We ran a collision-limit estimate on ωB97M-V//PBE0-D3(BJ) with Lindemann falloff on the gas-phase reaction CF3CHCHC(CF3)O → CF2CHCHC(CF3)O + F (remark: not checked against measurements) and found that its common logarithm of an upper bound to k in s⁻¹ at 300 °C, N2 bath gas at 100 Pa is -22.0.
When CO2 on amorphous Al2O3 with 7.2 OH/nm² (coverage 0.90 per nm², reacted: CHO3 (with OH from the surface, on Al)) is calculated with rev-vdW-DF2//r2SCAN+rVV10 (remark: not checked against measurements; one small patch, and a learned potential made the glass; the surface is metastable, as it has a lower form; other products may be lower), the reactive adsorption energy E_ads vs. gas-phase adsorbate (more negative = stronger binding) is -0.61 eV.
We ran rev-vdW-DF2 on cyclic CCCH(O)CHCH adsorbed on the Ir(211) surface and found that its smallest bond length between O of the adsorbate and Ir of the surface is 1.97 angstrom, its smallest bond length between C of the adsorbate and Ir of the surface is 2.01 angstrom, its O–C bond distance in the adsorbate is 1.40 angstrom, its longest C-H bond length in the adsorbate is 1.11 angstrom and its r_max(C–C), adsorbate-internal bonds is 1.55 angstrom.
We ran ωB97M-V//ωB97X-D3(BJ) on the gas-phase ligand exchange Rh(cod)Cp + AlCl3 → Rh(cod)Cl + AlCpCl2 (cod: 1,5-cyclooctadiene) and found that its quantum tunnelling correction factor at 100 °C from the Eckart model for the highest transition state is 1, its quantum tunnelling correction factor at 200 °C from the Eckart model for the highest transition state is 1, its quantum tunnelling correction factor at 300 °C from the Eckart model for the highest transition state is 1 and its quantum tunnelling correction factor at 400 °C from the Eckart model for the highest transition state is 1.
When a C atom (in C3H7ClSi; bonded to 2 H and 2 C) of the adsorbed product of the step O-Si(nPr)Cl2* + H → O-Si(nPr)Cl* + HCl (earlier: Si(nPr)Cl3 binds at O-H and loses Cl as HCl) on silanol-terminated SiO2 (α-cristobalite, (101) face) with 4.9 single ≡Si–OH sites per nm² (coverage 0.61 per nm²) is calculated with r2SCAN on r2SCAN+rVV10 geometries (remark: the product may have lower forms), the ground-state partial charge on C from Bader analysis is 0.07 e, the atoms-in-molecules (AIM) charge on C with the core vacancy present and its charge counted is -1.05 e and the ΔN_Bader of the adsorbate (core-hole state minus ground state, overestimates charge transfer) is 0.07.
When the aqueous conversion of [In(C3H2O4)2(H2O)2]⁻ (octahedral, singlet, ligand bound by 4 carboxyl O) to [In(C3H2O4)2(H2O)3]⁻ (octahedral, singlet, ligand bound by 3 carboxyl O) (balanced by liquid water; ligand, in any protonation state: malonate) is calculated with ωB97M-V/SMD//B3LYP-D4 with no outer waters (remark: not checked against measurements; a structure keeps a stray imaginary mode), the ΔG° at 25 °C is 24.7 kJ mol⁻¹.
We ran ωB97M-V//ωB97X-D3(BJ) on dissociative electron attachment to gas-phase TaCl(NH2) yielding Ta(NH2)⁻ + Cl (remark: not checked against measurements; a ground state's spin is unsure; spin-contaminated) and found that its 0 K thermochemical limit for the reaction is 4.86 eV.
We ran ωB97M-V/C-PCM//B3LYP-D4 on aqueous-phase silicon–nitrogen bond scission by F⁻ in silicon oxynitride modeled as the Si(OSiH3)2(NH2)-NHSiH3 cluster (3 further explicit waters, etchant at 1 mol/L, associative path) (remark: this method missed its lab check) and found that its Gibbs free energy change for forming the third intermediate (adduct) from the isolated reactants at 25 °C is 26.0 kJ mol⁻¹, its G_rel of the 4th intermediate (adduct, 25 °C, separated reactants as reference) is 50.6 kJ mol⁻¹, its ΔG of the fifth intermediate (adduct) vs. separated reactants at 25 °C is 68.1 kJ mol⁻¹, its G_rel of the 6th TS (Si–N bond scission, T = 25 °C, zero at separated reactants) is 66.9 kJ mol⁻¹ and its ΔG(separated reactants → product complex) at 25 °C is 12.6 kJ mol⁻¹.
We ran HSE06 on r2SCAN geometries on an O atom (bonded to 1 In and 4 Zn; to 1 In and 3 Zn without the defect; 3.31 Å from the defect) at an O vacancy holding one H (charge -1; as H on metal; the missing O was bonded to 1 In and 2 Zn; nearest metals Zn at 1.9 Å, Zn at 2.2 Å, In at 2.4 Å, In at 2.8 Å and Zn at 3.1 Å) in amorphous In-Ga-Zn oxide (In:Ga:Zn = 2:1:3) (remark: such values missed their lab check; a learned potential made the glass; it may ionize in a larger cell; metals trap two of the electrons, and in HSE06 such forms are almost never as stable as charge +1) and found that its C_Q(¹⁷O) is -1.93 MHz.
When the (Ge_Al–H_i) defect complex in wurtzite aluminium nitride (space group #186) (in its lowest form at each charge) is calculated with DD-r2SCAN (remark: the pair may not be bound; not checked against measurements), the Ω_rel for q = -2 with E_F at the valence-band maximum is 13.6 Å³, the relaxation volume of the defect with charge -2, electron chemical potential at the CBM is -0.4 Å³, the rate of change of the formation energy with equibiaxial tensile strain in (001), charge -2, Fermi level at the top of the valence band is -343 meV/%, the strain sensitivity of the defect formation energy under [100] uniaxial tensile stress, signed minimum over orientations (q = -2, Fermi level at VBM) is -128 meV/% and the upper limit over orientations of the formation energy vs. tensile strain slope, uniaxial stress along [100], charge -2, Fermi energy at the valence band edge is -110 meV/%.
We ran B2GP-PLYP-D3(BJ)//ωB97X-D3(BJ) on the gas-phase dissociative ionization e⁻ + AuMe2(PMe3) → AuMe(PMe3) + CH3⁺ + 2 e⁻ (remark: not checked against measurements) and found that its 0 K thermochemical limit for the reaction is 9.93 eV.
We ran ωB97M-V//ωB97X-D3(BJ) on gaseous WCl3Br2⁺ (cation of: dibromotrichlorotungsten) and found that its ground-state 2S + 1 value is 1.
We ran DFT-r2SCAN on a Zn atom (bonded to 4 O; 3.73 Å from the defect) at an O vacancy (charge +2; the missing O was bonded to 2 In and 1 Ga; nearest metals In at 2.2 Å, Ga at 2.3 Å, In at 2.4 Å, In at 3.3 Å and Ga at 3.6 Å) in a-InGaZnO4 (low density, 5.53 g/cc) (remark: such values missed their lab check; a learned potential made the glass) and found that its zinc-67 quadrupolar coupling C_Q is 22.0 MHz and its η (EFG) is 0.65.
We ran DFT-r2SCAN on an O atom (bonded to 4 In at 2.11 to 2.29 Å) in amorphous InZnO_x (In/Zn = 5/1) (defect-free, quenched sample 2) (remark: such values missed their lab check; a learned potential made the glass) and found that its C_Q(¹⁷O) is 3.12 MHz and its η (EFG) is 0.74.
When the reaction CH3C* + O* → CH2C* + OH* on Rh(111) is calculated with RPBE//rev-vdW-DF2, the E_act vs. separately adsorbed reactants is 1.58 eV.
When gaseous Cp (name: cyclopentadienyl radical) is calculated with ωB97M-V without VV10//ωB97X-D3(BJ), the μ is 0.08 D.